Cd₄Sn₂S₄TeSe (Amm2, orthorhombic) by PET-OMAD-S (machine-learned potential) -> bulk modulus 47 GPa
Hf₄Al₃C₆ (P6₃/mmc, hexagonal) by r²SCAN (remark: doubtful) -> c lattice constant 32.67 angstrom
half-Heusler ZrCoBi, +4.5% equibiaxial strain in (110) by CHGNet 0.3.0 (machine-learned potential) -> volume per atom 20.7 Å³/atom
ordered Sn₀.₂₅Si₀.₇₅C (P3m1, trigonal), +3% equibiaxial strain in (0001) by GGA-PBE -> E(ε) − E(0) 28.98 meV/atom, mean biaxial stress (tension positive) 12.25 GPa
CdHg₂Zn₂Te₅ (Imm2, orthorhombic) by Stillinger-Weber (force field) -> volume per atom 31.5 Å³/atom
Al by GGA-PBE -> elastic Debye temperature θ_D 422.9 K; vs observed: Debye temperature 428 K (low-temperature value)
Bi2BrICl4, sheet, +1.5% biaxial strain in its plane by GGA-PBEsol -> hole conductivity effective mass (directional harmonic mean) 3.024 m₀, E(ε) − E(0) 0.979 meV/atom, mean in-plane stress (σ_xx + σ_yy)/2 (negative in compression) 0.241 N/m
MnNi6Ge6 (P6/mmm) by GGA-PBE -> formation energy per atom -0.22 eV per atom
InGa₅P₃As₃ (Pm, monoclinic) by GGA-PBEsol -> a-axis length 5.607 angstrom, lattice constant b 3.964 angstrom, c lattice constant 11.96 angstrom, theoretical density 4.880 g/cm^3, mean nearest-neighbour (NN) spacing 2.396 angstrom, β (conventional cell) 90.10 deg
LaTaO₂Se₂ (R-3m, rhombohedral) by SevenNet-l3i5 (machine-learned potential) -> bulk modulus 114 GPa
HgZn₂STe₂ (P3m1, trigonal) by Stillinger-Weber (force field) -> volume per atom 26.7 Å³/atom
rock-salt MgS (Fm-3m, cubic) by GGA-PBEsol -> ν_H 0.216, aggregate compressional wave velocity V_P 7.529 km/s, transverse elastic wave velocity in the polycrystal 4.531 km/s, elastic Debye temperature θ_D 576.0 K